First-principles data

| Formula | Space group | Theory | Result |
|---|---|---|---|
| chalcopyrite AgFeSe2 | I-42d | r2SCAN+rVV10 | net spin moment 0.00 Bohr magnetons per atom |
| MoCo₃Al₂ | P4/mmm, no. 123 | HSE12 | computed VBM–CBM gap 0.00 eV |